Simulation summary

| formula | symmetry | system | functional | remark | result |
|---|---|---|---|---|---|
| Ag-Pd-Sn compound AgPd₄Sn | R3, no. 146 | - | DFT-PBEsol | - | density of states N(E) averaged over approximately EF ± 0.4 eV 0.573 states/eV per atom; GH 49.09 GPa; Young's modulus E in the Hill approximation 134.4 GPa; highest Gamma-point phonon wavenumber of the calculated cell 207.4 1/cm; ΔH_mix relative to Pd₅Sn (R32) and Ag₅Sn (R32) -1.042 meV atom⁻¹; ν_VRH 0.369 |
| BaPtAuAsSb | P4/nmm, no. 129 | - | DFT-r2SCAN | - | optical reflectance for 589 nm light 44.00 %; n(589 nm) 2.686; extinction coefficient k at 589 nm 2.366; n(193 nm) 1.645; extinction coefficient k at 193 nm 1.955 |
| K6Fe2O5 | Cm | - | r2SCAN0 | - | computed largest eigenvalue gap in the neighborhood of the Fermi level 3.712 eV; computed energy separation between the highest filled and lowest empty states 3.712 eV; largest on-site spin moment 3.494 μB |
| niobium platinum germanide (NbPtGe) | P6̄m2, no. 187 | (112̄0) facet, film thickness 6.5 Å | DFT (LDA) | - | WF 4.85 eV |
| La-Y-Zr compound LaY₁₄Zr | P4/mmm, no. 123 | neutral lanthanum on the yttrium site (site 4 of 5), 32-atom cell, chemical potentials of the pure elements | r2SCAN+SOC | doubtful: it includes the strain energy of another functional's geometry | E_form -0.01 eV |
| Au-In-Al compound Au₃InAl | P2₁/m, no. 11 | - | DFT-r2SCAN | - | unit cell dimension a 5.438 Å; cell length b 4.321 Å; unit-cell parameter c 8.085 Å; mass density 12.81 g cm⁻³; avg. NN distance rNN 2.676 Å; β angle of the conventional unit cell 91.53 ° |
| Ba-Sr-Ca-Pt compound BaSrCa₂Pt | P2/m, no. 10 | lanthanum dopant on a calcium site, 1 out of 12 | vdW-DF-C09 | - | density of states N(E) averaged over approximately EF ± 0.4 eV 0.738 states/eV per atom |
| Fe-Ni-Cu compound Fe₅Ni₆Cu | Cmmm, no. 65 | - | PBEsol+DMFT | - | max. long-lived d moment (PM state) 2.255 μB; max. d-shell μ_inst 2.584 μB |
| Ruddlesden-Popper Ba₂ZrO₄ | I4/mmm, no. 139 | phosphorus dopant on an oxygen site (next to 2 Zr), 1 out of 20 | HSEsol | doubtful: the cells may be in different spin or electronic states, so their differences needn't come from the stated change | computed largest eigenvalue gap in the neighborhood of the Fermi level 1.834 eV; computed energy separation between the highest filled and lowest empty states 1.242 eV |
| sodium indium phosphide (NaInP) | C2/m, no. 12 | silicon dopant on a phosphorus site, 1 out of 12 | r2SCAN+rVV10 | - | computed largest eigenvalue gap in the neighborhood of the Fermi level 0.554 eV; computed energy separation between the highest filled and lowest empty states 0.000 eV |
| lead zinc sulfide (PbZnS₂) | P3m1, no. 156 | selenium dopant on a sulfur site (site 4 of 4), 1 out of 16 | DD-r2SCANH | - | computed largest eigenvalue gap in the neighborhood of the Fermi level 1.091 eV; computed energy separation between the highest filled and lowest empty states 1.091 eV |
| PtNiCuAl3 | P3m1 | - | DFT-PBEsol | - | density of states N(E) averaged over approximately EF ± 0.4 eV 0.272 states/eV per atom |